Computed values

Crystal, Space group, Functional, Correction by AFQMC to the cohesive energy [eV per atom]
tetragonal KAgSe, P4/nmm, AFQMC on cohesion (against r2SCAN), -0.02
LiCaN, P42/mmc, AFQMC on cohesion (against r2SCAN), -0.10
tetragonal CdAlBO4, I-4, AFQMC on cohesion (against r2SCAN), -0.02
orthorhombic NaZnN, Cmme, AFQMC on cohesion (against r2SCAN), -0.03
LiBH4, Pnma, AFQMC on cohesion (against r2SCAN), -0.01
NaSbBr6, R3, AFQMC on cohesion (against r2SCAN+rVV10), -0.05
cubic K3OCl, Pm-3m, AFQMC on cohesion (against r2SCAN), 0.01
orthorhombic BeAlON, Pca2_1, AFQMC on cohesion (against r2SCAN), -0.04
gamma-Si3N4, Fd-3m, AFQMC on cohesion (against r2SCAN), 0.11
hexagonal KBeSb, P-6m2, AFQMC on cohesion (against r2SCAN), -0.01
orthorhombic BeSiN2, Pna2_1, AFQMC on cohesion (against r2SCAN), 0.01
Ni2In-type CaH2, P6_3/mmc, AFQMC on cohesion (against r2SCAN), -0.12
β-SbO2, C2/c, AFQMC on cohesion (against r2SCAN+rVV10), -0.15
trigonal SrAlSnH, P3m1, AFQMC on cohesion (against r2SCAN), 0.01
wurtzite GaN, P63mc, AFQMC on cohesion (against r2SCAN), 0.14
triclinic TlAgF6, P-1, AFQMC on cohesion (against r2SCAN), -0.17
NaCl-type CsF, -, AFQMC on cohesion (against r2SCAN), 0.08
trigonal Li2ZnS2, P3m1, AFQMC on cohesion (against r2SCAN), 0.07
B3PO3, Amm2, AFQMC on cohesion (against r2SCAN), -0.09
PbZnF6, R-3, AFQMC on cohesion (against r2SCAN), 0.03
tetragonal Rb2CdF4, I4/mmm, AFQMC on cohesion (against r2SCAN), -0.02
tetragonal Li2PbMgO4, I-4m2, AFQMC on cohesion (against r2SCAN), 0.10
tetragonal PbF4, I4/mmm, AFQMC on cohesion (against r2SCAN), 0.06
SrSnN2, R-3m, AFQMC on cohesion (against r2SCAN), 0.04
cubic perovskite AgZnF3, -, AFQMC on cohesion (against r2SCAN), -0.03
trigonal BaAs2O6, P-31m, AFQMC on cohesion (against r2SCAN), 0.03
monoclinic Sr(OH)Br, C2/m, AFQMC on cohesion (against r2SCAN), 0.00
rhombohedral KPF6, R-3, AFQMC on cohesion (against r2SCAN), -0.04
rhombohedral CsICl2, R-3m, AFQMC on cohesion (against r2SCAN+rVV10), -0.06
chalcopyrite-type LiPN2, -, AFQMC on cohesion (against r2SCAN), 0.04
rhombohedral CaCN2, R-3m, AFQMC on cohesion (against r2SCAN), -0.12
tetragonal InPS4, I-4, AFQMC on cohesion (against r2SCAN+rVV10), -0.05